| compound | space group | theory | direction-averaged plasma frequency [eV] |
|---|---|---|---|
| cubic AlY$_3$N | Pm$\bar{3}$m | r2SCAN, from the Fermi surface | 3.21 |
| cubic AlNbPd$_2$ | Fm$\bar{3}$m | r2SCAN, from the Fermi surface | 4.11 |